Simulation summary

| Crystal | Space group | Case | measured | Method | min. E_g^dir (G0W0, r2SCAN start) [eV] | r2SCAN-based G0W0 direct–fundamental gap difference [eV] |
|---|---|---|---|---|---|---|
| TaGaSrBaO₆ | F-43m | start: r²SCAN | - | G0W0 from r²SCAN | 6.07 | 0.00 |
| NaK₂SbS₃ | Cc | start: r²SCAN | - | G0W0 from r²SCAN | 4.42 | 0.07 |
| Ba₃O₅C | I4/mcm | - | - | G0W0 from r²SCAN | 5.98 | 0.00 |
| Ba₃P₁₄ | P-1 | start: r²SCAN | - | G0W0 from r²SCAN | 3.04 | 0.11 |
| ringwoodite (Mg₂SiO₄) | - | - | Mg2SiO4 (forsterite, Pnma): band gap 8.4 eV (single crystal) | G0W0 from r²SCAN | 8.66 | 0.02 |
| BPO₄ | Pc | - | - | G0W0 from r²SCAN | 11.15 | 0.23 |
| Na3CuC4 | R3m | start: r²SCAN | - | G0W0 from r²SCAN | 4.54 | 0.10 |
| SnPbO₂ | Pmma | start: r²SCAN | - | G0W0 from r²SCAN | 1.31 | 0.00 |
| HgPbF₄ | I4₁/amd | start: r²SCAN | - | G0W0 from r²SCAN | 4.90 | 0.08 |
| As₂S₃ | R3c | start: r²SCAN | As2S3 (phase not stated): smallest direct gap 2.9 eV (single crystal, 10 K, strong direct-transition edge, optical absorption) | G0W0 from r²SCAN | 2.73 | 0.11 |
| BeY₂Ca₂N₄ | P4/nmm | start: r²SCAN | - | G0W0 from r²SCAN | 1.53 | 0.00 |
| VLi₃S₄ | P-43m | start: r²SCAN | - | G0W0 from r²SCAN | 4.36 | 0.27 |